Computed values

compound; method; remark; work function of the parted electrode [eV]; unrelaxed work of separation [J/m²]
CdHf on amorphous ZrO2; r²SCAN; a learned potential made the glass; 3.70; 2.08